DFT results

Compound, Case, Method, Remark, Result
amorphous GeS2, "one Kr atom, at one cell's lowest site, centred 2.97 Å from the nearest atom of the undisturbed glass, closest contact Kr to S 3.50 Å, at rest", r2SCAN+rVV10, a learned potential made the glass, harmonic wavenumber of the guest with the glass held still (highest mode) 80 cm-1; harmonic wavenumber of the guest with the glass held still (2nd highest mode) 50 cm-1; harmonic wavenumber of the guest with the glass held still (3rd highest mode) 40 cm-1
a-SnO2, "one H2O molecule, at rest in the deepest energy well of a single cell, centered 2.3 Å from the closest atom of the undisturbed matrix, with a closest contact of 1.38 Å between H and O", r2SCAN+rVV10, "a learned potential made the glass; for the intact gas, which may also react with the glass", harmonic wavenumber of the guest with the glass held still (7th highest mode) 430 cm-1; harmonic wavenumber of the guest with the glass held still (8th highest mode) 370 cm-1; harmonic wavenumber of the guest with the glass held still (9th highest mode) 300 cm-1